Simulation summary

transition-state theory on optB88-vdW//r²SCAN+rVV10 predicts that the reaction F* + Hf(NEtMe)4 → NEtMe* + HfF(NEtMe)3 (Hf(NEtMe)4 = tetrakis(ethylmethylamido)hafnium) on amorphous HfO2 with 6.7 F per nm² (1.19 nm² cell, gas at 10 Pa) (remark: not checked against measurements; one patch of a glass that a learned potential made; the slab has a lower form) has a −k_B d ln k_des/d(1/T) of the gaseous product at 250 °C of 1.95 eV and a log10 k_des (k_des in s⁻¹) for the gaseous product at 250 °C of 3.5.